First-principles data

N(CH3)3 adsorbed on Ru(0001) by rev-vdW-DF2 => shortest N–Ru bond length between adsorbate and surface 2.31 Å, intra-adsorbate C–N bond length 1.48 Å
NEt3 adsorbed on bare RuO2(110), intact molecule, surface coverage 0.85 nm^-2 by r²SCAN+rVV10 (remark: the slab's magnetism is unchecked; the slab's magnetism is probably much exaggerated) => shortest bond from adsorbate N to surface Ru 2.40 Å, maximum change in C–N bond length upon adsorption 0.045 Å, maximum change in C–H bond length upon adsorption 0.016 Å
N2H4 adsorbed on bare RuAl(110), coverage 1.00 per nm², intact by r²SCAN+rVV10 => shortest bond from adsorbate N to surface Ru 2.21 Å, largest N-N bond length change upon adsorption 0.045 Å, maximum change in N–H bond length upon adsorption 0.006 Å